Compound  Space group  Theory  Binding energy of a hydrogen-like donor [meV]  Orbital radius of a hydrogen-like donor [Å]  Static permittivity that screens a point charge
Na2ZnSe2  #72  r2SCAN+rVV10  35.6  20.5  9.9
Mg2Cd2Te3Se  #115  r2SCAN+rVV10  28.4  29.2  8.7
Ca4CdSe5  #160  r2SCAN+rVV10  108.9  9.6  6.8
CdZn3Te4  #215  r2SCAN+rVV10  14.3  48.0  10.5
Ga2GeO5  #2  r²SCAN  44.7  15.0  10.6
MgCdZn2Te4  #121  r2SCAN+rVV10  21.2  35.4  9.6
NaInSnSe4  #82  r2SCAN+rVV10  64.0  13.7  8.3
RbSmO2  #166  r²SCAN  59.12  7.9  15.6
CaBi4O9  Cmc21  r²SCAN  16.5  14.7  29.8
HgZn2Se3  #9  r2SCAN+rVV10  6.6  84.3  12.9
BaSr3O4  #221  r²SCAN  14.8  15.2  30.6
BeGa2S4  I-42m  PBEsol  44.2  17.6  9.2
MgIn2SnN4  #82  r²SCAN  9.8  62.9  11.6
SrAl2O4  C2  r²SCAN  104.1  7.6  10.0
tungsten dinitride  #181  r²SCAN  9.6  34.5  21.7
Mg3In2Se6  #166  r2SCAN+rVV10  15.4  37.1  12.6
dolomite-type SrSn(BO3)2  -  r²SCAN  185.3  4.8  8.9
CaHfN2  #166  r²SCAN  1.7  70.3  57.9
thorium oxyselenide  #129  r²SCAN  14.8  19.5  24.7
double perovskite Ba2MgWO6  Fm-3m  r²SCAN  79.3  4.5  20.5
lithium lead iodide  #148  r2SCAN+rVV10  55.2  8.2  16.3
indium disilicate  #12  r²SCAN  94.6  9.0  8.6
aluminum arsenide  -  r²SCAN  47.6  14.6  10.2
BeTe  F-43m  r2SCAN+rVV10  91.3  9.4  8.2
barium digermanate  #64  r²SCAN  33.4  16.0  13.4
Mg2SeS  #115  r²SCAN  102.5  11.0  6.5
NaCaRhH6  #216  r²SCAN  132.68  6.7  8.5
α-SnSe  Pnma  r2SCAN+rVV10  4.0  58.9  30.2
Zn2SeS  #115  r²SCAN  29.1  27.3  9.0
Zn3SeS2  #156  r²SCAN  32.2  25.0  8.9
Rb2AuSb  #63  r2SCAN+rVV10  63.1  11.2  10.6
ZnAlSbTe  #160  r2SCAN+rVV10  17.0  38.3  11.1